Simulation summary

| formula | symmetry | system | method | result |
|---|---|---|---|---|
| 4H-SiC | P63mc | Sc on Si's site next to interstitial O, 4H polytype, charge 0, spin 1/2, on the quasi-cubic site of Si, about Cs symmetry, nucleus: Si with 4 C at 1.83 to 1.88 Å, 1.83 Å from the atom with the most spin, mean of 2 alike | HSE06 | site spin magnetisation (Voronoi-cell integration) 0.004 electrons; l = 0 projected spin population in the atom's PAW sphere -0.003 electrons; Np↑ − Np↓ in the atom's PAW sphere -0.010 electrons; d-orbital spin population in the atom's PAW sphere 0.010 electrons |
| monoclinic HfO2 | P21/c | Sc on Hf's site next to Si on Hf's site, charge -2, spin 1/2, about C1 symmetry, nucleus: Sc with 7 O at 2.05 to 2.31 Å, part of the defect, 2.88 Å from the atom with the most spin | PBEsol on HSE06 geometries | site spin magnetisation (Voronoi-cell integration) 0.003 electrons |